Simulation summary

InAl3O3N2 (space group P63mc) by r2SCAN → ρ 4.71 g/cm3, energy above the convex hull of competing phases 107 meV/atom, energy of cohesion 5.59 eV per atom
NbB3C3 (space group Pm-3n) by PBE → ρ 5.06 g/cm3, energy above the convex hull of competing phases 1016 meV/atom, energy of cohesion 6.35 eV per atom, N(E_F) 0.58 per eV per atom
MgO₂H₂ (space group I4₁/amd, no. 141) by vdW-DF-cx → ρ 2.97 g/cm3 [observed: MgO2H2 (brucite, P-3m1): density = 2.4 g/cm³]
Li₂Mn₄Au₃ (space group Aem2, no. 39) by r2SCAN → ρ 9.79 g/cm3, energy of cohesion 3.28 eV per atom, N(E_F) 0.342 per eV per atom
Co₂MnCrO₆(OH)₂ (space group P1, no. 1) by r2SCAN → ρ 5.36 g/cm3, energy above the convex hull of competing phases 39 meV/atom, energy of cohesion 4.68 eV per atom
CdCo3S4 (space group P-43m) by r2SCAN → ρ 4.38 g/cm3, energy above the convex hull of competing phases 48 meV/atom, energy of cohesion 3.92 eV per atom
Ca(HSO4)2·H2O (space group C2) by r2SCAN+rVV10 → ρ 2.45 g/cm3, energy of cohesion 4.37 eV per atom
Hf(AsO₄)Cl (space group C2/c, no. 15) by r2SCAN → ρ 4.88 g/cm3, energy above the convex hull of competing phases 24 meV/atom, energy of cohesion 5.39 eV per atom
LiSbS₂ (space group C2/c, no. 15) by rev-vdW-DF2 → ρ 3.85 g/cm3, energy above the convex hull of competing phases -10 meV/atom
SrIn₂S₄ (space group Cccm, no. 66) by PBE → ρ 3.93 g/cm3, energy above the convex hull of competing phases 15 meV/atom, energy of cohesion 3.69 eV per atom
Na₆LiF₇ (space group R-3, no. 148) by PBE → ρ 2.66 g/cm3, energy of cohesion 3.88 eV per atom
Na₂Fe₃F₈ (space group R-3m, no. 166) by r2SCAN+U → ρ 3.43 g/cm3, energy above the convex hull of competing phases 34 meV/atom
LiZnSbO₄ (space group Imma, no. 74) by r2SCAN → ρ 5.34 g/cm3, energy of cohesion 4.18 eV per atom
Mg₃Sb₂ (space group P-4m2, no. 115) by r2SCAN → ρ 3.59 g/cm3, energy of cohesion 2.54 eV per atom [observed: Mg3Sb2 (P-3m1): density = 3.99 g/cm³]
ZrPd2Zn (space group P63/mmc), no spin by r2SCAN → ρ 9.04 g/cm3, energy of cohesion 4.51 eV per atom, N(E_F) 0.494 per eV per atom
NbNiBe (space group Pnma), no spin by r2SCAN → ρ 7.44 g/cm3, energy of cohesion 5.26 eV per atom, N(E_F) 0.766 per eV per atom
TbIG (Tb₃Fe₅O₁₂) by r2SCAN+U → ρ 6.58 g/cm3, energy above the convex hull of competing phases -3 meV/atom [observed: density = 6.55 g/cm³ (garnet, X-ray density)]
TiTe (space group P6₃/mmc, no. 194) by r2SCAN → ρ 6.29 g/cm3, energy above the convex hull of competing phases 50 meV/atom, energy of cohesion 4.24 eV per atom, N(E_F) 0.48 per eV per atom
t-HfO₂ by PBEsol → ρ 10.64 g/cm3 [observed: HfO2 (tetragonal, P42/nmc): density = 10.1 g/cm³]
CoMn₂Fe₃O₈ (space group R-3m, no. 166) by r2SCAN → ρ 5.24 g/cm3, energy above the convex hull of competing phases 29 meV/atom, energy of cohesion 5.14 eV per atom
Cs6TlTe2 (space group Immm) by PBE → ρ 3.60 g/cm3, energy above the convex hull of competing phases 67 meV/atom, energy of cohesion 1.89 eV per atom
NaMn2O4 (space group P4122) by r2SCAN → ρ 4.25 g/cm3, energy of cohesion 4.72 eV per atom
norsethite-type BaFe(CO₃)₂ (space group R-3m, no. 166) by r2SCAN → ρ 4.20 g/cm3, energy above the convex hull of competing phases 29 meV/atom, energy of cohesion 5.82 eV per atom
RaLu2Se2Br4 (space group P21/m) by r2SCAN+rVV10 → ρ 5.99 g/cm3, energy above the convex hull of competing phases 88 meV/atom, energy of cohesion 4.60 eV per atom